Compound; System; Theory; Remark; ΔE_rxn [eV]
V_O near the interface of orthorhombic Hf0.5Zr0.5O2 with its (100) face on amorphous Al2O3; 0.1 Å into the orthorhombic Hf0.5Zr0.5O2 from interface 2, total charge +1, reaction: H in the O vacancy → the vacancy + H on a nearby anion; r²SCAN; "one path at one site in one model; the reactants have a lower arrangement; the products have a lower arrangement; not checked against measurements"; 2.69
threefold-coordinated Ga with a dangling bond, bonded to two As and one O, near the interface of Al2O3 on the Ga-terminated GaAs(001) surface; 0.8 Å into the GaAs from interface 1, the upper cation-terminated (001) face of GaAs against Al2O3, total charge 0, reaction: among the atoms of Ga-H + H′2, a step that breaks Al-H and H-H and forms Ga-H and H-H; HSE06; "one path at one site in one model; the start was held apart, and is no minimum; not checked against measurements"; -0.95
an O vacancy near the interface of SiO2 on Si0.75Ge0.25(001) strained to Si; 0.9 Å into the Si0.75Ge0.25 from interface 1, total charge 0, reaction: among the atoms of Si-Si + NH3, a step that breaks N-H and forms Si-H; HISS; "one path at one site in one model; not checked against measurements"; -0.55
•Ga≡N3 defect near the interface of SiO2 on polar-face Al0.25Ga0.75N; 0.6 Å into the Al0.25Ga0.75N from interface 1, the metal face, (0001), of Al0.25Ga0.75N against SiO2, total charge 0, reaction: among the atoms of Ga• + NH3, a step that breaks N-H and forms Ga-H; LC-ωPBE; "one path at one site in one model; not checked against measurements"; 1.38
Si dangling bond back-bonded to three O atoms near the SiO2/Si(110) interface; 4.3 Å into the amorphous SiO2 from interface 2, total charge 0, reaction: Si• + H2O → Si-OH + H; HSE06; "one path at one site in one model; an end point may not be fully relaxed; the path dips below its start; not checked against measurements"; -0.43
Ge DB backed by three Ge atoms near the Ge(001)/GeO2 interface; 0.9 Å into the Ge from interface 1, total charge 0, reaction: Ge-H + NH3 → Ge-NH2 + H2; r2SCAN+rVV10; "one path at one site in one model; an end point may not be fully relaxed; not checked against measurements"; 0.24
a Si dangling bond (backed by three Si) near the interface of HfO2 on Si(001); 0.7 Å into the Si from interface 2, the lower (001) face of Si against HfO2, total charge 0, reaction: Si• + HF → Si-F + H; RPBE; "one path at one site in one model; the released atom ends up bonded, not free; the reactants have a lower arrangement; a carrier stays in the bands, so the reacting atoms have another charge; not checked against measurements"; -0.80
Si dangling bond back-bonded to one Ge, one O and one Si near the interface of HfO2/SiO2 on Si0.75Ge0.25(001) pseudomorphically strained to Si; 0.6 Å into the Si0.75Ge0.25 from interface 1, the upper (001) face of Si0.75Ge0.25 against SiO2, total charge 0, reaction: Si-F → bare Si + F in a nearby bond; HISS; "one path at one site in one model; not checked against measurements"; 2.48
regular As-As bond near the Al2O3/As-terminated In0.5Ga0.5As(001) interface; 1.2 Å into the In0.5Ga0.5As from interface 2, the lower As-terminated (001) face of In0.5Ga0.5As against Al2O3, total charge 0, reaction: among the atoms of As-As + HF, a step that breaks As-H, As-As and Al-F and forms As-As, As-H, Al-O, Al-F, O-Al and Al-F; RPBE; "one path at one site in one model; not checked against measurements"; -0.81
regular Hf-O bond near the interface of amorphous HfO2 on monolayer WS2; 2.2 Å into the amorphous HfO2 from interface 1, total charge 0, reaction: Hf-O + HF → Hf-F + H-O; RPBE; "one path at one site in one model; the start was held apart, and is no minimum; not checked against measurements"; -1.34